Calculated properties

formula & space group & theory & lowest zone-center optical phonon frequency (negative if imaginary) [1/cm] \\
\hline
orthorhombic ZnSr$_3$O$_4$ & Amm2 & MACE-MPA-0 (machine-learned potential) & -76.27 \\
Nb2Ni3Si4 & P-3m1 & MACE-MPA-0 (machine-learned potential) & 56.12 \\